Calculations on the (100) monoclinic Au3Sn2Sb surface (C2/c, No. 15) (10.2 Å thin film) with PBEsol yield a surface energy of 0.42 J/m².
Calculations on the (010) orthorhombic HfZrBi surface (Pnma, No. 62) (7.8 Å thin film) with HISS+SOC yield a computed band gap of 0.00 eV.
Calculations on monoclinic NbTe2Se (Pm, No. 6) with HSE06+D3(BJ) (remark: doubtful: it includes the strain energy of another functional's geometry) yield an energy of formation of -0.47 eV per atom.
With HSE06, we obtain for Lu3Al5O12 (Ia-3d) a lattice constant a of 11.91 Å. Measurements on Lu3Al5O12 (Ia-3d) find a = 11.916 Å (garnet).
Calculations on the (11-20) rhombohedral CdHg3ZnTe5 surface (R3m, No. 160) (4.5 Å thin film) with BEEF-vdW (remark: doubtful: it includes the strain energy of another functional's geometry) yield a surface energy of 0.13 J/m².
Calculations on the (11-20) trigonal CrTiHfN3 surface (P3m1, No. 156) (6.1 Å thin film) with r2SCAN (remark: not the ground state; doubtful: it includes the strain energy of another functional's geometry) yield a surface energy of 2.73 J/m².
With LDA, we obtain for the (110) tetragonal W3MoCr2 surface (P4/mmm, No. 123) (8.6 Å thin film) a work function of 5.04 eV.
Calculations on substitutional Zn on the Ga site in tetragonal FeNiGa2 (P4/mmm, No. 123) (1 out of 16) with SevenNet-l3i5 (machine-learned potential) (remark: doubtful: it relaxed to a cell whose proportions differ from the given one's by over 8%) yield a substitution energy of 0.29 eV.